DFT results

Task: estimate the r2SCAN result for hexagonal GdLa (P63/mmc).
Answer: cell volume per atom 35.9 Å3/atom

Q: What does r2SCAN give for RhPtSb2 (Pnnm)?
A: The cell volume per atom is 20.0 Å3/atom.

Q: What does r2SCAN give for Ta13InS2 (P4/mmm)?
A: The cell volume per atom is 18.6 Å3/atom.

Q: What does r2SCANh give for hexagonal AuGaO2 (P63/mmc)?
A: The cell volume per atom is 11.9 Å3/atom.

Q: What does HSE06 give for tetragonal CdMg7O8 (P4/mmm)?
A: The cell volume per atom is 9.9 Å3/atom.

Task: estimate the r2SCAN result for tetragonal Be4HgTe5 (I-4).
Answer: cell volume per atom 24.7 Å3/atom

Task: estimate the r2SCAN+rVV10 result for orthorhombic F7GaPd (Cmcm).
Answer: cell volume per atom 13.3 Å3/atom

Q: What does r2SCAN+U give for Sr39LaCu15HgO64 (C2)?
A: The cell volume per atom is 14.3 Å3/atom.